a-InGaZnO4 at a low density of 5.53 g/cm³, Zn atom (neighbours O at 1.82, 1.93 and 2.02 Å; nearest metal Zn at 2.54 Å; 3.91 Å from the defect) at an O vacancy holding one H (charge 0; as H on metal; the missing O was bonded to 3 In and 1 Ga; nearest metals Ga at 1.9 Å, In at 2.6 Å, In at 2.6 Å, In at 3.2 Å and Ga at 3.2 Å); HSE06 on r2SCAN geometries (remark: a learned potential made the glass; this form is never the stable one in HSE06); net s spin on the atom (in its PAW sphere) 0.028 electrons; net p spin on the atom (in its PAW sphere) 0.053 electrons; net d spin on the atom (in its PAW sphere) 0.022 electrons
amorphous Ga-Zn oxide (Ga:Zn = 1:1), O atom (neighbours Ga at 1.84 Å (which has 3 O), Zn at 1.90 Å (4 O), Zn at 1.94 Å (4 O); 5.69 Å from the defect) at an O vacancy holding one H (charge 0; as H on metal; the missing O was bonded to 1 Ga and 3 Zn; nearest metals Zn at 1.7 Å, Zn at 2.0 Å, Ga at 2.2 Å, Zn at 2.3 Å and Ga at 3.3 Å); HSE06 on r2SCAN geometries (remark: a learned potential made the glass; this form is never the stable one in HSE06); net s spin on the atom (in its PAW sphere) 0.006 electrons; net p spin on the atom (in its PAW sphere) 0.054 electrons
Ga2O3 in the amorphous phase, Ga atom (neighbours O at 1.86, 1.88, 1.88 and 1.90 Å; nearest metal Ga at 2.89 Å; 4.12 Å from the defect) at an O vacancy holding one H (charge 0; as H on metal; the missing O was bonded to 2 Ga; nearest metals Ga at 1.2 Å, Ga at 2.2 Å, Ga at 3.2 Å, Ga at 3.5 Å and Ga at 3.5 Å); HSE06 on r2SCAN geometries (remark: a learned potential made the glass; this form is never the stable one in HSE06); net s spin on the atom (in its PAW sphere) 0.004 electrons; net p spin on the atom (in its PAW sphere) 0.004 electrons; net d spin on the atom (in its PAW sphere) 0.000 electrons
a-Ga-Zn-O (cation ratio Ga:Zn = 1:5), Zn atom (neighbours O at 1.82, 1.87 and 2.02 Å; nearest metal Ga at 2.86 Å; 2.08 Å from the defect) at an O vacancy holding one H (charge 0; as H on metal; the missing O was bonded to 1 Ga and 3 Zn; nearest metals Ga at 1.7 Å, Zn at 2.1 Å, Zn at 2.1 Å, Zn at 2.5 Å and Ga at 3.2 Å); HSE06 on r2SCAN geometries (remark: a learned potential made the glass; this form is never the stable one in HSE06); net s spin on the atom (in its PAW sphere) -0.001 electrons; net p spin on the atom (in its PAW sphere) 0.010 electrons; net d spin on the atom (in its PAW sphere) 0.012 electrons
non-crystalline In–Ga–Zn oxide with [In]:[Ga]:[Zn] = 1:3:2, Ga atom (neighbours O at 1.80, 1.85, 1.85 and 1.88 Å; nearest metal In at 3.03 Å; 2.51 Å from the defect) at interstitial H (charge 0; as H on metal; nearest metals Zn at 1.6 Å, Ga at 2.5 Å, Zn at 2.8 Å, Ga at 3.0 Å and In at 3.2 Å); r2SCAN meta-GGA (remark: a learned potential made the glass; the structure isn't a minimum in HSE06; this form is never the stable one in HSE06); net s spin on the atom (in its PAW sphere) -0.001 electrons; net p spin on the atom (in its PAW sphere) -0.002 electrons; net d spin on the atom (in its PAW sphere) 0.000 electrons
a-Ga-Zn-O (cation ratio Ga:Zn = 5:1), Zn atom (neighbours O at 1.94, 1.98, 2.10, 2.10 and 2.36 Å; nearest metal Ga at 2.81 Å; 7.09 Å from the defect) at an O vacancy holding one H (charge 0; as H on metal; the missing O was bonded to 3 Ga; nearest metals Ga at 1.7 Å, Ga at 1.8 Å, Ga at 2.4 Å, Ga at 3.4 Å and Ga at 3.7 Å); LAK on r2SCAN geometries (remark: a learned potential made the glass; this form is never the stable one in HSE06); net s spin on the atom (in its PAW sphere) 0.002 electrons; net p spin on the atom (in its PAW sphere) 0.002 electrons; net d spin on the atom (in its PAW sphere) 0.003 electrons
amorphous In-Ga oxide (In:Ga = 1:5), Ga atom (neighbours O at 1.90, 1.92, 1.97, 1.99 and 2.03 Å; nearest metal Ga at 2.85 Å; 4.62 Å from the defect) at interstitial H (charge 0; as unbonded H; nearest metals Ga at 2.2 Å, Ga at 2.9 Å, Ga at 3.0 Å, Ga at 3.1 Å and Ga at 3.1 Å); r2SCAN meta-GGA (remark: a learned potential made the glass; this form is never the stable one in HSE06); net s spin on the atom (in its PAW sphere) 0.001 electrons; net p spin on the atom (in its PAW sphere) 0.002 electrons; net d spin on the atom (in its PAW sphere) 0.001 electrons
amorphous In-Ga-Zn oxide (In:Ga:Zn = 1:1:2), O atom (neighbours Ga at 1.87 Å (which has 3 O), Zn at 1.97 Å (4 O), In at 2.16 Å (5 O), Zn at 2.32 Å (5 O); 3.04 Å from the defect) at an O vacancy (charge +1; the missing O was bonded to 2 Ga and 1 Zn; nearest metals Ga at 1.6 Å, Ga at 2.0 Å, Zn at 2.3 Å, Zn at 3.5 Å and Ga at 3.6 Å); LAK on r2SCAN geometries (remark: a learned potential made the glass; this form is never the stable one in HSE06); net s spin on the atom (in its PAW sphere) 0.005 electrons; net p spin on the atom (in its PAW sphere) 0.067 electrons